ReW6 [C2/m, monoclinic] by r2SCAN -> formation energy 0.03 eV/atom